DFT results

SiPtO$_4$ (space group Cmmm) | GGA-PBEsol | lowest optical phonon frequency at Γ (imaginary shown as negative) 62.94 cm⁻¹
Cd5ZnSSe5 (space group R3), -0.5% biaxial strain in the (0001) plane | GGA-PBEsol | lowest optical phonon frequency at Γ (imaginary shown as negative) 35.53 cm⁻¹